DFT results

DFT-r2SCAN gives W on Ga's site near the interface of amorphous SiO2 on β-Ga2O3(-201) (2.6 Å into β-Ga2O3 from interface 1) (remark: one site in one model) a thermodynamic transition level ε(+3/+2) relative to the β-Ga2O3 VBM of 1.05 eV and a thermodynamic transition level ε(+2/+1) relative to the β-Ga2O3 VBM of 2.30 eV.

HISS predicts that V_O near the a-Al2O3/β-Ga2O3(-201) interface (at a depth of 5.0 Å in amorphous Al2O3 from interface 1) (remark: one site in one model; one charge is only metastable; a lower structure may be missing; the same calculation in HSE06 missed its lab check) has a thermodynamic transition level ε(+2/+1) relative to the β-Ga2O3 VBM of 5.72 eV.